{"formula": "C14H20BN", "sg": "P2_1/m", "xc": "r2SCAN+rVV10", "electron mass (along a) [m_e]": 6.0, "electron mass (along b) [m_e]": 12}
{"formula": "RbLaHgS3", "sg": "Cmcm", "xc": "r2SCAN+rVV10", "electron mass (along a) [m_e]": 0.29, "electron mass (along c) [m_e]": 0.32, "electron mass (along b) [m_e]": 0.53}
{"formula": "Mo2 O8 Rh1 Tl1", "sg": "P-3m1", "xc": "r2SCAN meta-GGA", "electron mass (in the ab plane) [m_e]": 2.0}
{"formula": "Li1 O6 Pr2 Ru1", "sg": "P2_1/c", "xc": "r2SCAN meta-GGA", "electron mass (at 21° from [101]) [m_e]": 1.9, "electron mass (along b) [m_e]": 3.8, "electron mass (at 14° from [10−1]) [m_e]": 4.9}
{"formula": "vanadium(III) oxyfluoride", "sg": "Pnma", "xc": "r2SCAN+U", "electron mass (along c) [m_e]": 2.6, "electron mass (along a) [m_e]": 14, "electron mass (along b) [m_e]": 19}
{"formula": "O6 Sr2 Ta1 V1", "sg": "P2_1/c", "xc": "r2SCAN+U", "electron mass (normal to the ab plane) [m_e]": 0.71, "electron mass (along a) [m_e]": 1.4, "electron mass (along b) [m_e]": 1.4}
{"formula": "Co1 Cu1 F5", "sg": "C2/c", "xc": "r2SCAN+U", "electron mass (along b) [m_e]": 20, "electron mass (at 14° from [10−1]) [m_e]": 43}
{"formula": "Br8 In3 K3 Pb1", "sg": "R-3m", "xc": "r2SCAN+rVV10", "electron mass (in the ab plane) [m_e]": 0.40, "electron mass (along c) [m_e]": 1.1}
{"formula": "Ag2 Cr3 Nb1 S8", "sg": "P2/m", "xc": "r2SCAN meta-GGA", "electron mass (along b) [m_e]": 0.35, "electron mass (at 5° from c) [m_e]": 7.7, "electron mass (at 5° from the normal to the bc plane) [m_e]": 18}
{"formula": "Ca1 Mn1 O6 Te1", "sg": "P-31c", "xc": "r2SCAN+U", "electron mass (in the ab plane) [m_e]": 14}
{"formula": "K2 O6 Sn1 Te1", "sg": "R3", "xc": "r2SCAN meta-GGA", "electron mass (in the ab plane) [m_e]": 0.42, "electron mass (along c) [m_e]": 0.74}
{"formula": "K4Tb3TmSe8", "sg": "R-3m", "xc": "r2SCAN+rVV10", "electron mass (in the ab plane) [m_e]": 0.51, "electron mass (along c) [m_e]": 0.76}
{"formula": "C3 K1 N5 O4", "sg": "P2_1/c", "xc": "r2SCAN meta-GGA", "electron mass (normal to the ab plane) [m_e]": 3.8, "electron mass (along a) [m_e]": 10, "electron mass (along b) [m_e]": 21}
{"formula": "Pb3Zr2TiO9", "sg": "Cm", "xc": "r2SCAN meta-GGA", "electron mass (along c) [m_e]": 1.2, "electron mass (along b) [m_e]": 2.7, "electron mass (along a) [m_e]": 3.1}
{"formula": "F1 O5 Rb1 U2", "sg": "P4/mmm", "xc": "r2SCAN+U", "electron mass (in the ab plane) [m_e]": 4.1, "electron mass (along c) [m_e]": 2.1}
{"formula": "CdBeS2", "sg": "Pmc21", "xc": "r2SCAN meta-GGA", "electron mass (along b) [m_e]": 0.26, "electron mass (along c) [m_e]": 0.26, "electron mass (along a) [m_e]": 0.30}